Simulation summary

Mn4AlC2As in P-6m2, no. 187, spins ferromagnetic | PBEsol+SOC | magnetization M: 0.87 μB per atom
Sc5SeO4 in R-3m | DFT-PBEsol | E_form: -2.67 eV per atom
GeH2ClI in Pna21, no. 33 | HSE06+D3 | a: 9.178 Å | unit cell dimension b: 4.620 Å | lattice parameter c: 24.93 Å | ρ: 2.978 g/cm3 | nearest-neighbor distance averaged over all atoms: 1.844 Å | minimum distance from I to its nearest neighbors: 2.519 Å
AlGaPbBr6 in R3, no. 146, -0.5% uniaxial strain along [11-20] | HSE06+D3(BJ) | calculated minimum direct energy gap: 3.632 eV
RuFeP4 in P2/m, no. 10, +2% biaxial strain in the (001) plane | rMS-RPBEl (remark: doubtful) | hole conductivity effective mass (directional harmonic mean): 0.371 m0
Ni3CuAl6 in P3m1, no. 156, +0.75% shear strain between [1-100] and [0001] | DFT-r2SCAN | nearest-neighbor distance averaged over all atoms: 2.408 Å | minimum distance from Cu to its nearest neighbors: 2.478 Å | distance from copper to the furthest atom in its first coordination sphere: 2.731 Å
CTe2 in Cmce, no. 64 | r2SCAN+D3(BJ) | volume per atom: 34.2 Å3/atom
FeNi2Te4 in C2/m, no. 12 | DFT-PBEsol | a: 12.24 Å | unit cell dimension b: 3.870 Å | lattice parameter c: 6.592 Å | ρ: 8.458 g/cm3 | nearest-neighbor distance averaged over all atoms: 2.549 Å | β angle of the conventional unit cell: 120.7 °
Ca4V3O10 in I4/mmm, no. 139 | DFT-r2SCAN | magnetization M: 0.18 μB per atom
ordered HfCo2Mg0.5Zn0.5 in Amm2, no. 38 | HISS | calculated band gap: 0.00 eV
CdAl2Te4 in P-42m, no. 111 | DFT-HSE06 | C33: 43.64 GPa | C44: 20.17 GPa | Poisson's ratio (Voigt–Reuss–Hill average): 0.274 | longitudinal sound speed in the polycrystalline material: 3.373 km s⁻¹ | shear sound speed (polycrystalline): 1.882 km s⁻¹ | θD^el: 194.8 K
Zn2SiTe4 in I-42m, no. 121 | mBEEF (remark: doubtful) | electron band mass: 0.67 m0